interfacial Si dangling bond with two Si and one O neighbours at SiO2 on Si0.75Ge0.25(001) coherently strained to Si, 0.7 Å into the Si0.75Ge0.25 from interface 2, total charge +1, reaction: among the atoms of Si-H + H on an anion, a step that breaks O-H and forms H-H by HISS (remark: one path at one site in one model; the H2 is bound to the site; the same calculation in HSE06 missed its lab check) -> energy difference between final and initial states, E_f − Ei 0.18 eV